Simulation summary

Within r2SCAN, RbNaTa4O12 [F-43m] (remark: doubtful: it includes the strain energy of another functional's geometry) is found to have a ΔH_mix relative to RbTa₂O₆ (Fd3̄m) and NaTa₂O₆ (Fd3̄m) of 0.108 meV per atom.